{"compound": "Cd2Zn4STe2Se3", "space_group": "Cm", "method": "HSE", "energy of mixing from Cd2Zn4STe5 and Cd2Zn4SSe5 in the Cm structure [meV/atom]": 4.749}